We ran r²SCAN on a bismuth-on-tin substitution in Sc3SnO (C2/m) (substituted fraction x = 1/6) and found that its substitution energy is 0.68 eV. When a potassium-on-lanthanum substitution in La3TiBi5 (P63/mcm) (substituted fraction x = 1/12) is calculated with GGA-PBEsol, the substitution energy is 1.86 eV. When Au substituting for Zn (site 3 of 3) in Ca2PdZn4Si3 (P-4m2) (1 in 12) is calculated with r²SCAN, the substitution energy is -0.32 eV. When Cl substituting for O in SrScPO (Pmc21) (1 in 8) is calculated with GGA-PBEsol, the substitution energy is 3.38 eV. We ran MS-B86bl on a lead-on-bismuth substitution in HfZrBi (Pnma) (substituted fraction x = 1/8) (remark: doubtful: it includes the strain energy of another functional's geometry) and found that its substitution energy is 0.39 eV. When a phosphorus-on-sulfur substitution (site 4 of 4) in TaWV2S8 (P-6m2) (substituted fraction x = 1/24) is calculated with HSE06+D3(BJ) (remark: doubtful: the run may have ended in a false, metastable or unconverged electronic or spin state), the substitution energy is 2.23 eV. We ran GAM on an antimony-on-phosphorus substitution in LaPS (Pnma) (substituted fraction x = 1/8) (remark: doubtful: it includes the strain energy of another functional's geometry) and found that its substitution energy is 0.63 eV. When a gallium-on-aluminum substitution (site 2 of 3) in InAl3B2As6 (P1) (substituted fraction x = 1/6) is calculated with HSE06 (remark: doubtful: it includes the strain energy of another functional's geometry), the substitution energy is 0.34 eV. We ran r²SCAN on Sn substituting for Mg in MgYCu (C2/m) (1 in 12) and found that its substitution energy is -1.10 eV. When a nitrogen-on-selenium substitution (site 1 of 6) in MgCd2Se3 (P1) (substituted fraction x = 1/12) is calculated with HSE06 (remark: doubtful: it includes the strain energy of another functional's geometry), the substitution energy is 4.44 eV. We ran HSE06 on a cadmium-on-aluminum substitution in GdAlO3 perovskite (substituted fraction x = 1/8) and found that its substitution energy is 9.01 eV. We ran r²SCAN on a titanium-on-lanthanum substitution (8-fold site) in La2SiO5 (P21/c) (substituted fraction x = 1/8) and found that its substitution energy is 3.89 eV. We ran r²SCAN+SOC on a zinc-on-platinum substitution in RhPtSi (F-43m) (substituted fraction x = 1/8) and found that its substitution energy is 0.99 eV. When a cobalt-on-ruthenium substitution in RuTlF6 (R-3) (substituted fraction x = 1/4) is calculated with MS0 (remark: doubtful: it includes the strain energy of another functional's geometry), the substitution energy is 1.58 eV. When a silicon-on-indium substitution in InAsS (P21/m) (substituted fraction x = 1/8) is calculated with MS-PBEl (remark: doubtful: it includes the strain energy of another functional's geometry), the substitution energy is 1.26 eV. When Si substituting for Sb (next to 3 Ga and 1 In) in InGa5Sb6 (P2) (1 in 12) is calculated with r²SCAN+D3(BJ) (remark: doubtful), the substitution energy is 0.84 eV. We ran GGA-PBEsol on Co substituting for Re in ReSTe (I-4m2) (1 in 8) (remark: doubtful) and found that its substitution energy is 1.07 eV. When Ge substituting for Pt in L11 PtCu (R-3m) (1 in 16) is calculated with MACE-MPA-0 (machine-learned potential), the substitution energy is -0.04 eV. We ran MACE-MPA-0+D3(BJ) (machine-learned potential) on a hydrogen-on-oxygen substitution (site 3 of 4) in Zn3Ta2O8 (C2/c) (substituted fraction x = 1/16) and found that its substitution energy is 4.75 eV. When an oxygen-on-carbon substitution (next to 3 Hf and 3 Zr) in Hf3ZrC2N2 (R3m) (substituted fraction x = 1/8) is calculated with HSE06, the substitution energy is -2.67 eV. When a lutetium-on-silver substitution in AgGaTe2 (I-42d) (substituted fraction x = 1/8) is calculated with MACE-MPA-0 (machine-learned potential), the substitution energy is -1.06 eV. When Zn substituting for In in MnRh2In (Fm-3m) (1 in 8) is calculated with GGA-PBEsol (remark: not the ground state), the substitution energy is 0.31 eV. When a silicon-on-gallium substitution (site 1 of 3) in In3Ga3As2Sb4 (Pmm2) (substituted fraction x = 1/6) is calculated with optB88-vdW (remark: doubtful), the substitution energy is 1.07 eV. When an yttrium-on-lanthanum substitution in LaRuSi2 (P21/m) (substituted fraction x = 1/8) is calculated with r²SCAN, the substitution energy is -0.03 eV.